- HfZrSe₄ (space group I-4m2, #119), +2.25% biaxial (001) strain at constant perpendicular cell length: MS2 calculated smallest direct gap 0.334 eV
- HfSn3O8 (space group C222), -1.5% biaxial strain in the (001) plane: PBE0@PBE calculated smallest direct gap 5.136 eV
- cubic calcium difluoride, -1.2% (001) biaxial strain: mBJ calculated smallest direct gap 10.38 eV [experiment: unstrained CaF2 (fluorite, Fm-3m): smallest direct gap = 11.7 eV (single crystal, Γ15-Γ1 interband transition, above exciton peak, reflection spectra)]
- NbW2ReS8 (space group Pmm2), +1.6% uniaxial strain along [001]: HSE06@PBE calculated smallest direct gap 1.752 eV